When sodium copper chromium telluride (NaCuCrTe3) (P21/m, no. 11) is calculated with r²SCAN+rVV10, the magnetic moment is 0.5 μB per atom. When lanthanum tin nitride (La7Sn3N2) (Cmmm, no. 65) is calculated with r²SCAN, the states at the Fermi level per eV per atom of its element (La 5d) is 0.67, the states at the Fermi level per eV per atom of its element (La 4f) is 0.11, the states at the Fermi level per eV per atom of its element (Sn 5s) is 0.018, the states at the Fermi level per eV per atom of its element (Sn 5p) is 0.27 and the states at the Fermi level per eV per atom of its element (N 2p) is 0.052. We ran r²SCAN on lutetium hafnium oxide (Lu4Hf3O12) (P-1, no. 2) and found that its electrons per atom (filled shells, Lu 5d) is 1.2, its band centre from the valence band top (filled shells, Lu 5d) is -2.70 eV, its electrons per atom (filled shells, Lu 4f) is 14, its band centre from the valence band top (filled shells, Lu 4f) is -1.46 eV, its electrons per atom (filled shells, Hf 5d) is 1.7 and its band centre from the valence band top (filled shells, Hf 5d) is -3.11 eV. When strontium silver gold silicide (Sr2AgAu4Si3) (P-4m2, no. 115) is calculated with r²SCAN, the colour CIELAB (L*) is 80, the colour CIELAB (a*) is -1, the colour CIELAB (b*) is -1 and the colour CIELAB (C*) is 2. When hafnium platinum antimonide (Hf6PtSb2) (P-62m, no. 189) is calculated with r²SCAN, the electrons per atom (filled shells, Hf 5d) is 3.1, the band centre from the Fermi level (filled shells, Hf 5d) is -2.14 eV, the electrons per atom (filled shells, Pt 5d) is 8.7, the band centre from the Fermi level (filled shells, Pt 5d) is -4.69 eV, the electrons per atom (filled shells, Sb 5s) is 1.4 and the band centre from the Fermi level (filled shells, Sb 5s) is -10.65 eV. When potassium americium chloride (KAm2Cl8) (P-1, no. 2) is calculated with r²SCAN+rVV10, the nearest neighbours (Am–Cl) is 2.55 Å and the nearest neighbours (K–Cl) is 3.15 Å. We ran r²SCAN on Ti2BC (Cmcm, no. 63) and found that its elastic constant (C44) is 159 GPa, its elastic constant (C55) is 221 GPa and its elastic constant (C66) is 172 GPa. We ran r²SCAN+SOC on rubidium silver magnesium selenide (RbAgMgSe2) (Cmme, no. 67) and found that its valence spin splitting is 0.00 meV, its valence spin splitting coefficient α is 0.00 eV Å, its conduction spin splitting is 0.00 meV and its conduction spin splitting coefficient α is 0.00 eV Å. When lanthanum molybdenum oxide (La5Mo4O16) (P1, no. 1) is calculated with r²SCAN+U, the shear modulus is 59.2 GPa, the Young's modulus is 155 GPa, the Poisson ratio is 0.31, the density is 6.64 g/cm³, the hydrostatic bulk modulus is 135 GPa and the universal anisotropy index is 0.47. When Sc6Sb2As3Te (C2/m) is calculated with r²SCAN, the elastic constant (C46) is -8.2 GPa. We ran r²SCAN on LiSrLaTeO6 (F-43m, no. 216) and found that its r2SCAN gap without the coupling is 4.19 eV. When intermetallic Zr10In3Bi3 (P-62m, no. 189) is calculated with r²SCAN, the colour CIELAB (L*) is 78, the colour CIELAB (a*) is -4, the colour CIELAB (b*) is 11 and the colour CIELAB (C*) is 12.